## isolated slab with 8 metal-atom layers built from bulk P42/nmc HfO$_{2}$ in the (100) orientation, hkl for a 3.6 × 3.6 × 5.2 Å cell, 1 O_ads (peroxo) per 37 Å² cell per side
r2SCAN+rVV10 results
remark: not checked against measurements; it may have no barrier to the lower form; only metastable
effective co-ordination number of cation layer 1, counting inwards from each face and averaging the two: 5.7
effective co-ordination number of cation layer 2, counting inwards from each face and averaging the two: 7.2
effective co-ordination number of cation layer 3, counting inwards from each face and averaging the two: 7.1
effective co-ordination number of cation layer 4, counting inwards from each face and averaging the two: 6.8

## freestanding (010)-oriented monoclinic ZrO$_{2}$ (P21/c) thin film with a thickness of 6 cation layers, biaxially strained by +3%, no adsorbates
r2SCAN+rVV10 results
remark: not checked against measurements
effective co-ordination number of cation layer 1, counting inwards from each face and averaging the two: 5.2
effective co-ordination number of cation layer 2, counting inwards from each face and averaging the two: 6.2
effective co-ordination number of cation layer 3, counting inwards from each face and averaging the two: 6.4

## free-standing (011) slab of polar orthorhombic (Pca21) Hf$_{0.5}$Zr$_{0.5}$O$_{2}$ with 8 cation layers, polarization along c, alternating Hf and Zr planes, 2 O per 37 Å² cell on each surface replaced by 2 F each
r2SCAN+rVV10 results
remark: not checked against measurements
effective coordination number (ECoN) of cation layer 1 from the positive polar face: 5.5
effective coordination number (ECoN) of cation layer 2 from the positive polar face: 6.9
effective coordination number (ECoN) of cation layer 3 from the positive polar face: 6.5
effective coordination number (ECoN) of cation layer 4 from the positive polar face: 6.5
effective coordination number (ECoN) of cation layer 5 from the positive polar face: 6.4
effective coordination number (ECoN) of cation layer 6 from the positive polar face: 6.5